Calculated properties

clean TiN(100) surface, reaction PhSH → SH* + C6H5* (PhSH = benzenethiol), 1.16 nm² cell; r2SCAN+rVV10; Bader charge of the reacting S atom at the transition state: -0.30 e; Bader charge of the reacting C atom at the transition state: -0.23 e
bare molybdenum(110), reaction PhSH → S* + C6H5* + H* (in which further bonds part too; PhSH = benzenethiol), 1.12 nm² cell; r2SCAN+rVV10; Bader charge of the reacting S atom at the transition state: -0.37 e; Bader charge of the reacting C atom at the transition state: -0.26 e
bare ruthenium(0001), reaction [CH3S]* + Ru(tmm)(CO)3 → [CH3S]Ru(tmm)(CO)2* + CO (Ru(tmm)(CO)3 = tricarbonyl(trimethylenemethane)ruthenium) at a full inhibitor layer of methanethiol (bound by MeSH → CH3S* + ½ H2; 6.3 per nm²), 1.57 nm² cell; r2SCAN+rVV10 (remark: an unconfirmed saddle); Bader charge of the reacting S atom at the transition state: -0.33 e; Bader charge of the reacting Ru atom at the transition state: 0.84 e; Bader charge of the reacting C atom at the transition state: 1.13 e